First-principles data

| Formula | Space group | System | Functional | ⁶⁹Ga quadrupole coupling constant [MHz] | Local spin population from Voronoi analysis [electrons] |
|---|---|---|---|---|---|
| monoclinic gallium sesquioxide | - | Ti-H pair (Ti_Ga–H_i), charge +1, spin 1/2, on the Ga site with 6 O at a mean 2.00 Å, about C1 symmetry, nucleus: Ga with 6 O at 1.92 to 2.13 Å, 3.19 Å from the atom with the most spin | DD-PBE0 on HSE06 geometries | 19.6 | 0.003 |
| wurtzite GaN | P63mc | Cd on Ga's site next to Si on Ga's site, charge +1, spin 1/2, about C1 symmetry, nucleus: Ga with 4 N at 1.93 to 1.97 Å, 5.16 Å from the atom with the most spin | r2SCAN on HSE06 geometries | 3.42 | 0.002 |